2H-SiC, hexagonal wurtzite as starting point by DFT (PBEsol) => energy relative to the P3m1 structure 3.19 meV/atom